{"compound": "ZrCp(NMe2)3 adsorbed on bare Cu(111)", "system": "molecular adsorption, coverage 0.67 nm⁻²", "method": "rev-vdW-DF2", "shortest bond length between an N atom of the adsorbate and an Cu atom of the surface [Å]": 2.23}
{"compound": "SiMe3(NMe2) adsorbed on bare Cu2O(111)", "system": "molecular adsorption, coverage 0.81 nm⁻²", "method": "r²SCAN+rVV10", "remark": "the surface is metastable, as it has a lower form", "shortest bond length between an N atom of the adsorbate and an Cu atom of the surface [Å]": 1.97, "maximum adsorption-induced Si–N bond length change [Å]": 0.102, "maximum adsorption-induced C–N bond length change [Å]": 0.045, "maximum adsorption-induced Si–C bond length change [Å]": -0.014}